Calculated properties

Compound, Space group, Theory, Isotropic shear modulus μ (Hill approximation) [GPa], Hill-averaged Young's modulus [GPa], Single-crystal elastic constant C11 [GPa], Single-crystal elastic constant C12 [GPa], Single-crystal elastic constant C13 [GPa], Single-crystal elastic constant C33 [GPa]
Sr₂CaCu, "P4mm, #99", GGA-PBEsol, 11.93, 29.99, 46.06, 5.14, 11.80, 35.74